P42/mnm GeO2(100) on Ima2 Ca2Al2O5(010) | r²SCAN+rVV10 | work of separation W_sep: 2.08 J/m² | smallest cross-interface atomic separation: 1.77 Å | interfacial dipole shift: 0.52 eV